Calculated properties

## Ba2LuIrO6 (Fm-3m), Pt substituting for Ir, 1 in 4
vdW-DF-C09 results
density of states within about 0.4 eV of the Fermi energy: 0.401 states/eV per atom
spin polarization around the Fermi energy: -16.73 %
total spin moment ms of the cell: 5.444 Bohr magnetons
maximum site-projected spin moment: 0.889 Bohr magnetons

## A15 V₃Ge (Pm3̄n, no. 223), Cr on the Ge site, 25% Cr
GGA-PBEsol results
density of states within about 0.4 eV of the Fermi energy: 1.070 states/eV per atom

## Ru₂MoZr₃Si₃ (Cm, no. 8), Nb on the Zr site (site 1 of 2), 1 in 9
WC results
density of states within about 0.4 eV of the Fermi energy: 0.410 states/eV per atom

## V5RuGe2 (P-4m2), Fe substituting for Ru, 1 in 4
OFR2 results
density of states within about 0.4 eV of the Fermi energy: 0.628 states/eV per atom

## Ca2Cu4ZnSi3 (P-4m2), neutral Si vacancy (4-fold site), 30-atom cell
N12 results
density of states within about 0.4 eV of the Fermi energy: 0.429 states/eV per atom

## Ni₂PtFe (I4/mmm, no. 139)
SOGGA results
density of states within about 0.4 eV of the Fermi energy: 1.015 states/eV per atom
spin polarization around the Fermi energy: -50.02 %
maximum site-projected spin moment: 2.961 Bohr magnetons

## PtRu₆ (C2/m, no. 12), neutral interstitial H atom, 35-atom cell
r2SCAN+SOC results
density of states within about 0.4 eV of the Fermi energy: 0.953 states/eV per atom

## VMg₂O₄ (Fd3̄m, no. 227), Li on the vanadium site, 1 in 4
GGA-PBEsol results
density of states within about 0.4 eV of the Fermi energy: 0.108 states/eV per atom
total spin moment ms of the cell: 0.000 Bohr magnetons
maximum site-projected spin moment: 0.000 Bohr magnetons

## Ag₃Pt (Pm3̄m, no. 221), Au on the Ag site, 1 in 24
sX-LDA results
density of states within about 0.4 eV of the Fermi energy: 0.199 states/eV per atom

## Ga₅RhZr₃ (P31m, no. 157), neutral Ga vacancy defect (9-fold site), 27-atom cell
HSE results
density of states within about 0.4 eV of the Fermi energy: 0.293 states/eV per atom

## Cu₄Ag₃ (R3, no. 146), Li on the Cu site (site 1 of 2), 6.25% Li
GGA-PBEsol results
density of states within about 0.4 eV of the Fermi energy: 0.286 states/eV per atom

## D022 Pt₃V (I4/mmm, no. 139)
BEEF-vdW results
density of states within about 0.4 eV of the Fermi energy: 0.942 states/eV per atom
spin polarization around the Fermi energy: 24.84 %
maximum site-projected spin moment: 0.695 Bohr magnetons
observed: Pt3V (phase not stated): ordered moment 1 μB (for V, 1.7 K, atomically ordered)

## Sn₂TaS₄Se₂ (P3̄m1, no. 164)
r2SCAN+D3(BJ)-ATM+SOC results
density of states within about 0.4 eV of the Fermi energy: 0.228 states/eV per atom

## CuGaTe2 (P3m1), I substituting for Te (next to 3 Cu and 1 Ga), 1 in 18
SCAN+rVV10 results
remark: doubtful: the average over energy may be far from the value at the Fermi level itself, and can even change the other way
density of states within about 0.4 eV of the Fermi energy: 0.237 states/eV per atom

## BiAu₃Mg₂ (P4/mmm, no. 123), As on the Bi site, 1 in 4
MS1 results
density of states within about 0.4 eV of the Fermi energy: 0.365 states/eV per atom

## Pt₄S₃Te₅ (P3m1, no. 156), Se on the Te site (site 2 of 5), 1 in 20
optB88-vdW results
density of states within about 0.4 eV of the Fermi energy: 0.358 states/eV per atom

## GaZn₃Ag₁₂ (P4/mmm, no. 123), neutral Ag vacancy defect (site 1 of 5), 32-atom cell
r2SCAN+SOC results
density of states within about 0.4 eV of the Fermi energy: 0.271 states/eV per atom

## YNi4In (F-43m), neutral In vacancy, 24-atom cell
r²SCAN results
density of states within about 0.4 eV of the Fermi energy: 0.792 states/eV per atom

## Cd₇Al₅Mn₂ (C2, no. 5)
TASK results
density of states within about 0.4 eV of the Fermi energy: 0.372 states/eV per atom
spin polarization around the Fermi energy: -15.46 %
maximum site-projected spin moment: 3.782 Bohr magnetons

## MoVNb₂ (F4̄3m, no. 216)
mBEEF results
density of states within about 0.4 eV of the Fermi energy: 1.155 states/eV per atom

## Y8IrZn2 (C2/m)
GGA-PBEsol results
density of states within about 0.4 eV of the Fermi energy: 0.890 states/eV per atom

## TaHf₃S₇Se (P3m1, no. 156), Cl on the S site (site 4 of 7), 1 in 28
r2SCAN+D3(BJ) results
remark: doubtful: the average over energy may be far from the value at the Fermi level itself, and can even change the other way
density of states within about 0.4 eV of the Fermi energy: 0.149 states/eV per atom

## RuMnV₆ (Amm2, no. 38)
HSE03 results
density of states within about 0.4 eV of the Fermi energy: 0.740 states/eV per atom

## Rh₅RuY₆ (Cmmm, no. 65)
SOGGA results
density of states within about 0.4 eV of the Fermi energy: 0.425 states/eV per atom

## PtCr₄Mo (F4̄3m, no. 216)
GGA-PBEsol results
density of states within about 0.4 eV of the Fermi energy: 0.935 states/eV per atom

## Al₈CuPt₂Ir (C222, no. 21), neutral Al-on-Pt antisite (next to 8 Al and 2 Ir), 36-atom cell
HSE results
density of states within about 0.4 eV of the Fermi energy: 0.336 states/eV per atom

## Nb₂HfSe₆, Ta on the Nb site in a sheet, 1 in 6
r²SCAN results
remark: doubtful: the cells may differ in a second way, such as a distortion that only some of them made, so their differences needn't come from the stated change
density of states within about 0.4 eV of the Fermi energy: 0.295 states/eV per atom

## mitrofanovite Pt3Te4 (R-3m), Pd substituting for Pt (next to 6 Te), 16.7% Pd
DFT-LDA results
density of states within about 0.4 eV of the Fermi energy: 0.352 states/eV per atom

## Mn₃CrV₄ (P4/mmm, no. 123)
r²SCAN results
remark: doubtful: the average over energy may be far from the value at the Fermi level itself, and can even change the other way
density of states within about 0.4 eV of the Fermi energy: 0.524 states/eV per atom

## Al2AsSb (C2/m), Se substituting for Sb, 1 in 18
optPBE-vdW results
density of states within about 0.4 eV of the Fermi energy: 0.363 states/eV per atom

## YZrCu4Si4 (P4/mmm), Fe substituting for Cu, 25% Fe
r²SCAN results
density of states within about 0.4 eV of the Fermi energy: 0.343 states/eV per atom
spin polarization around the Fermi energy: -16.30 %
total spin moment ms of the cell: 1.639 Bohr magnetons
maximum site-projected spin moment: 1.833 Bohr magnetons

## In₂Ni₆C (P4/mmm, no. 123), neutral Ni vacancy defect (13-fold site), 36-atom cell
GGA-PBEsol results
density of states within about 0.4 eV of the Fermi energy: 0.647 states/eV per atom